First-principles data

DFT (PBEsol) gives Ir4Ni5 (I4/mmm, #139) a density of states within about 0.2 eV of the Fermi level of 1.542 states/eV per atom, a shear modulus (Hill average) of 136.0 GPa, a Young's modulus (Hill average) of 353.8 GPa, an elastic constant C11 of 508.4 GPa, an elastic constant C12 of 164.8 GPa and an elastic constant C13 of 228.7 GPa.
HSE06 hybrid DFT predicts that the (010) surface of La6SbTe3S2 (C2/m) (13.0 Å film) has a density of states within about 0.2 eV of the Fermi level of 0.413 states/eV per atom.
DFT (PBEsol) predicts that the (110) surface of Mg2La3In (P4/mmm) (8.3 Å film) has a density of states within about 0.2 eV of the Fermi level of 1.248 states/eV per atom.
GAM predicts that the (010) surface of Y6P5As (C2/m) (11.9 Å film) has a density of states within about 0.2 eV of the Fermi level of 0.148 states/eV per atom.